DFT results

DFT-LDA predicts that Mo2STe3 (P-3m1) (P3m1 order with 14% unlike pairs) (remark: doubtful: a label or description may not fit the structure that was computed) has a relative energy taking the P3m1 atomic ordering with 22% unlike-species pairs as zero of 4.413 meV per atom.